* amorphous InGaZnO$_{4}$ cooled from the melt at 3 K/ps, Ga atom (bonded to 4 O; 3.71 Å from the defect) at an O vacancy holding one H (charge -1; as H on metal; the missing O was bonded to 2 In and 1 Zn; nearest metals In at 1.8 Å, In at 1.8 Å, Zn at 2.0 Å, Ga at 3.0 Å and Ga at 3.4 Å): r2SCAN (remark: not checked against measurements; a learned potential made the glass; metals trap two of the electrons, and in HSE06 such forms are almost never as stable as charge +1; without the cell's charged background, about 0.2 eV higher per unit of positive charge; with the core hole its sign may differ) initial-state ΔBE(Ga 1s) vs. the Ga mean in the defect-free film -0.21 eV, Ga 1s BE shift (initial state only, same atom, defective minus pristine) -0.06 eV
* indium gallium oxide (amorphous, 3 In per 1 Ga), Ga atom (bonded to 5 O; 3.84 Å from the defect) at an O vacancy (charge +2; the missing O was bonded to 3 In and 1 Ga; nearest metals Ga at 1.9 Å, In at 2.3 Å, In at 2.5 Å, In at 2.5 Å and In at 3.4 Å): r2SCAN (remark: not checked against measurements; a learned potential made the glass; includes a lasting rearrangement of the glass; without the cell's charged background, about 0.2 eV higher per unit of positive charge; with the core hole its sign may differ) initial-state ΔBE(Ga 1s) vs. the Ga mean in the defect-free film 0.24 eV, Ga 1s BE shift (initial state only, same atom, defective minus pristine) 0.25 eV
* non-crystalline In–Ga–Zn oxide with [In]:[Ga]:[Zn] = 3:1:1, Ga atom (neighbours O at 1.83, 1.85, 1.88 and 1.93 Å; nearest metal In at 2.96 Å), defect-free, melt-quenched sample 1: r2SCAN (remark: not checked against measurements; a learned potential made the glass) initial-state ΔBE(Ga 1s) vs. the Ga mean in the defect-free film -0.10 eV
* amorphous Ga2O3, Ga atom (bonded to 5 O; to 4 O without the defect; 3.81 Å from the defect) at an O vacancy holding one H (charge -1; as H on metal; the missing O was bonded to 3 Ga; nearest metals Ga at 1.7 Å, Ga at 1.9 Å, Ga at 2.3 Å, Ga at 3.4 Å and Ga at 3.6 Å): r2SCAN (remark: not checked against measurements; a learned potential made the glass; metals trap two of the electrons, and in HSE06 such forms are almost never as stable as charge +1; without the cell's charged background, about 0.2 eV higher per unit of positive charge; with the core hole its sign may differ) initial-state ΔBE(Ga 1s) vs. the Ga mean in the defect-free film 0.25 eV, Ga 1s BE shift (initial state only, same atom, defective minus pristine) 0.01 eV
* indium gallium oxide (amorphous, 1 In per 5 Ga), Ga atom (bonded to 5 O; 3.31 Å from the defect) at interstitial H (charge -1; as a hydroxyl; nearest metals Ga at 2.6 Å, Ga at 2.6 Å, Ga at 2.7 Å, Ga at 2.8 Å and Ga at 2.8 Å): r2SCAN (remark: not checked against measurements; a learned potential made the glass; metals trap two of the electrons, and in HSE06 such forms are almost never as stable as charge +1; includes a lasting rearrangement of the glass; without the cell's charged background, about 0.2 eV higher per unit of positive charge; with the core hole its sign may differ) initial-state ΔBE(Ga 1s) vs. the Ga mean in the defect-free film -0.52 eV, Ga 1s BE shift (initial state only, same atom, defective minus pristine) 0.00 eV
* non-crystalline In–Ga–Zn oxide with [In]:[Ga]:[Zn] = 10:1:1, Ga atom (bonded to 4 O; 2.74 Å from the defect) at interstitial H (charge +1; as a hydroxyl; nearest metals In at 2.5 Å, In at 2.7 Å, Ga at 2.7 Å, In at 2.8 Å and In at 2.9 Å): r2SCAN (remark: not checked against measurements; a learned potential made the glass; includes a lasting rearrangement of the glass; without the cell's charged background, about 0.2 eV higher per unit of positive charge; with the core hole its sign may differ) initial-state ΔBE(Ga 1s) vs. the Ga mean in the defect-free film -0.05 eV, Ga 1s BE shift (initial state only, same atom, defective minus pristine) 0.12 eV
* non-crystalline In–Ga–Zn oxide with [In]:[Ga]:[Zn] = 1:3:2, Ga atom (neighbours O at 1.78, 1.83, 1.88 and 2.04 Å; nearest metal Ga at 2.85 Å; 3.0 Å from the defect) at an O vacancy (charge +2; the missing O was bonded to 1 In and 2 Ga; nearest metals Ga at 2.2 Å, In at 2.6 Å, Ga at 3.0 Å, Zn at 3.4 Å and In at 3.5 Å): r2SCAN (remark: not checked against measurements; a learned potential made the glass; includes a lasting rearrangement of the glass; without the cell's charged background, about 0.2 eV higher per unit of positive charge; with the core hole its sign may differ) initial-state ΔBE(Ga 1s) vs. the Ga mean in the defect-free film 0.67 eV, Ga 1s BE shift (initial state only, same atom, defective minus pristine) 0.37 eV
* amorphous In-Ga-Zn oxide (In:Ga:Zn = 5:1:6), Ga atom (neighbours O at 1.82, 1.83, 1.87 and 1.89 Å; nearest metal Zn at 2.93 Å), defect-free, quenched sample 1: r2SCAN (remark: not checked against measurements; a learned potential made the glass) initial-state ΔBE(Ga 1s) vs. the Ga mean in the defect-free film 0.19 eV
* non-crystalline In–Ga–Zn oxide with [In]:[Ga]:[Zn] = 2:1:1, Ga atom (bonded to 5 O; to 4 O without the defect; 3.59 Å from the defect) at an O vacancy holding one H (charge -1; as H on metal; the missing O was bonded to 2 In and 2 Zn; nearest metals Zn at 1.5 Å, Zn at 2.1 Å, In at 2.5 Å, In at 2.5 Å and In at 2.9 Å): r2SCAN (remark: not checked against measurements; a learned potential made the glass; it may ionize in a larger cell; metals trap two of the electrons, and in HSE06 such forms are almost never as stable as charge +1; includes a lasting rearrangement of the glass; without the cell's charged background, about 0.2 eV higher per unit of positive charge; with the core hole its sign may differ) initial-state ΔBE(Ga 1s) vs. the Ga mean in the defect-free film 0.27 eV, Ga 1s BE shift (initial state only, same atom, defective minus pristine) 0.15 eV
* indium gallium oxide (amorphous, 1 In per 2 Ga), Ga atom (with a share of the trapped electrons; neighbours O at 1.86, 1.87 and 1.90 Å; nearest metal Ga at 2.42 Å; 2.09 Å from the defect) at an O vacancy (charge 0; the missing O was bonded to 4 Ga; nearest metals Ga at 1.8 Å, Ga at 2.1 Å, Ga at 2.3 Å, Ga at 2.3 Å and Ga at 3.2 Å): r2SCAN (remark: not checked against measurements; a learned potential made the glass; with the core hole its sign may differ) initial-state ΔBE(Ga 1s) vs. the Ga mean in the defect-free film -0.11 eV, Ga 1s BE shift (initial state only, same atom, defective minus pristine) -0.06 eV
* non-crystalline In–Ga–Zn oxide with [In]:[Ga]:[Zn] = 2:2:1, Ga atom (neighbours O at 1.84, 1.86, 1.88, 2.00 and 2.24 Å; nearest metal In at 2.83 Å), defect-free, melt-quenched sample 1: r2SCAN (remark: not checked against measurements; a learned potential made the glass) initial-state ΔBE(Ga 1s) vs. the Ga mean in the defect-free film -0.04 eV
* non-crystalline In–Ga–Zn oxide with [In]:[Ga]:[Zn] = 2:1:2, Ga atom (with a share of the trapped electrons; neighbours O at 1.88, 1.90 and 1.96 Å; nearest metal In at 2.73 Å; 1.24 Å from the defect) at an O vacancy (charge 0; the missing O was bonded to 1 In and 2 Ga; nearest metals Ga at 1.2 Å, In at 1.9 Å, Ga at 2.1 Å, Ga at 3.3 Å and Zn at 3.4 Å): r2SCAN (remark: not checked against measurements; a learned potential made the glass; it may ionize in a larger cell; with the core hole its sign may differ) initial-state ΔBE(Ga 1s) vs. the Ga mean in the defect-free film -0.24 eV, Ga 1s BE shift (initial state only, same atom, defective minus pristine) 0.02 eV
* non-crystalline In–Ga–Zn oxide with [In]:[Ga]:[Zn] = 1:3:6, Ga atom (with a share of the trapped electrons; neighbours O at 1.82, 1.85 and 1.91 Å; nearest metal Zn at 2.59 Å; 1.65 Å from the defect) at an O vacancy (charge 0; the missing O was bonded to 2 Ga and 2 Zn; nearest metals Ga at 1.4 Å, Ga at 1.6 Å, Zn at 2.1 Å, Zn at 2.5 Å and Zn at 3.3 Å): r2SCAN (remark: not checked against measurements; a learned potential made the glass; with the core hole its sign may differ) initial-state ΔBE(Ga 1s) vs. the Ga mean in the defect-free film -0.02 eV, Ga 1s BE shift (initial state only, same atom, defective minus pristine) 0.15 eV
* gallium zinc oxide (amorphous, 1 Ga per 2 Zn), Ga atom (bonded to 5 O; 3.76 Å from the defect) at interstitial H (charge +1; as a hydroxyl; nearest metals Zn at 2.5 Å, Zn at 2.5 Å, Zn at 2.7 Å, Zn at 2.9 Å and Zn at 3.2 Å): r2SCAN (remark: not checked against measurements; a learned potential made the glass; includes a lasting rearrangement of the glass; without the cell's charged background, about 0.2 eV higher per unit of positive charge; with the core hole its sign may differ) initial-state ΔBE(Ga 1s) vs. the Ga mean in the defect-free film 0.03 eV, Ga 1s BE shift (initial state only, same atom, defective minus pristine) -0.08 eV
* non-crystalline In–Ga–Zn oxide with [In]:[Ga]:[Zn] = 1:2:1, Ga atom (bonded to 4 O; 3.87 Å from the defect) at an O vacancy (charge 0; the missing O was bonded to 1 In and 2 Ga; nearest metals Ga at 1.4 Å, In at 1.7 Å, Ga at 2.9 Å, Zn at 3.3 Å and Ga at 3.4 Å): r2SCAN (remark: not checked against measurements; a learned potential made the glass; with the core hole its sign may differ) initial-state ΔBE(Ga 1s) vs. the Ga mean in the defect-free film -0.10 eV, Ga 1s BE shift (initial state only, same atom, defective minus pristine) 0.06 eV
* non-crystalline In–Ga–Zn oxide with [In]:[Ga]:[Zn] = 4:1:1, Ga atom (bonded to 5 O; 3.16 Å from the defect) at interstitial H (charge -1; as H on metal; nearest metals Zn at 1.6 Å, In at 1.8 Å, In at 3.0 Å, Ga at 3.2 Å and In at 3.2 Å): r2SCAN (remark: not checked against measurements; a learned potential made the glass; usually not the lowest form at this charge; without the cell's charged background, about 0.2 eV higher per unit of positive charge; with the core hole its sign may differ) initial-state ΔBE(Ga 1s) vs. the Ga mean in the defect-free film 0.17 eV, Ga 1s BE shift (initial state only, same atom, defective minus pristine) -0.02 eV